Computed values

compound, symmetry, functional, result
Li2In2SiSe6, Cc, r2SCAN+rVV10 shifted to the HSE06 gap, real part of the refractive index for E ∥ b at 589 nm 2.53; refractive index at 589 nm for light polarized at 3° to a 2.58; index of refraction at 589 nm almost perpendicular to the ab-plane 2.61
LaYRh2Ga2, P-3m1, r2SCAN, shear modulus 16.3 GPa; E-modulus 46.2 GPa; lateral contraction ratio ν 0.42; density 7.57 g/cm3; bulk modulus of elasticity 91.1 GPa; AU 2.0